Computed values

1. K$_{2}$N$_{2}$Cl (C2/m): r²SCAN cell volume per atom 23.5 A^3/atom
2. Mg$_{4}$YAg (Pmma): PET-MAD-S 1.6 (machine-learned potential) cell volume per atom 23.3 A^3/atom
3. KNaCa$_{2}$Br$_{6}$ (R3): PET-OMAD-S (machine-learned potential) cell volume per atom 32.4 A^3/atom
4. Fe$_{4}$Pd$_{4}$Ni (I4/mmm): PBEsol cell volume per atom 12.9 A^3/atom
5. InGa$_{5}$Al$_{2}$As$_{8}$ (C2): HSE06 cell volume per atom 23.6 A^3/atom
6. Mg$_{2}$IrAl$_{3}$ (P6$_{3}$/mmc): PBEsol cell volume per atom 16.6 A^3/atom
7. Zr4NiGa (P4/mcc): r²SCAN+rVV10 cell volume per atom 19.2 A^3/atom
8. Rh$_{2}$Ni$_{2}$Cu$_{3}$ (C2/m): PBEsol cell volume per atom 11.9 A^3/atom
9. Zr$_{3}$NiCu$_{2}$Al$_{3}$ (P$\bar{6}$2m): r²SCAN cell volume per atom 16.3 A^3/atom
10. SrV$_{3}$O$_{8}$ (C2/m): r²SCAN cell volume per atom 14.1 A^3/atom
11. RbGaP (C2/m): r²SCAN+SOC cell volume per atom 25.6 A^3/atom
12. CuAgHgSnS$_{2}$Se$_{2}$ (P1): r²SCAN cell volume per atom 24.5 A^3/atom